| formula | space group | case | functional | remark | result |
|---|---|---|---|---|---|
| diffusion of the pair of substitutional Ti and a vacancy on Si sites along the Σ11 (113)[1-10] symmetric tilt grain boundary in fluorite NiSi2 | - | - | DFT-PBEsol | not checked against measurements | ΔE<sub>seg</sub> (reference: same defect in bulk NiSi<sub>2</sub>, negative = segregation favored) -1.59 eV |
| Gd-doped monoclinic HfO<sub>2</sub> (P21/c) with Gd on 12.5% of cation sites and charge-compensating vacancies on 3.12% of O sites | - | clamped to the polar phase's (111) plane at +2% biaxial strain, in its own lowest orientation, one quasi-random Hf28Gd4O62 cell | r2SCAN+rVV10 | not checked against measurements | energy relative to the polar orthorhombic Pca2_1 film 10.6 meV per formula unit |
| clean (0001) surface of β-Si<sub>3</sub>N<sub>4</sub> | - | F atom (in CHF; bonded to C) of reacted CHF3 (split into CHF (on N) and 2 × F (on Si)), coverage 0.67 per nm² | PBEsol ΔSCF on r2SCAN+rVV10 geometries | not checked against measurements; the surface is metastable, as it has a lower form; other products may be lower; less sure, as electrons probably drifted into a level that the hole pulls down | F 1s binding energy shift relative to F bonded to C in gas-phase CHF<sub>3</sub> -0.79 eV |
| wurtzite beryllia | P6<sub>3</sub>mc, No. 186 | vacancy-mediated nickel diffusion on the beryllium sublattice, path: the lowest for long-range travel within one plane, charge -2 | DFT-PBEsol | a rival form or path lies close; the supercell may bias an open shell's anisotropy; not checked against measurements | lowest eigenvalue of the saddle-point elastic dipole tensor relative to the orientation-averaged ground state (positive for lattice expansion) -4.9 eV; ΔP<sub>2</sub> (ΔP<sub>1</sub> ≤ ΔP<sub>2</sub> ≤ ΔP<sub>3</sub>), principal values of the saddle-point elastic dipole minus the orientation-averaged ground-state dipole, positive = expansive -1.7 eV; ΔP<sub>max</sub>, largest principal elastic dipole of the transition state after subtracting the orientation-averaged ground-state dipole (positive for dilatation of the crystal) 11.2 eV |